Calculated properties

* gaseous AsCl2(OMe): PBE0-D3(BJ) electric dipole moment 1.31 D, E(HOMO) -8.55 eV, calculated HOMO–LUMO gap 7.11 eV, zero-point vibrational energy (ZPVE) 118.1 kJ/mol, S°_298 363 J/(mol K), harmonic wavenumber of the strongest infrared band 1080 cm^-1
* gaseous Mo(CO)5(PH3), name: pentacarbonyl(phosphine)molybdenum: ωB97M-V without VV10//ωB97X-D3(BJ) μ 3.45 D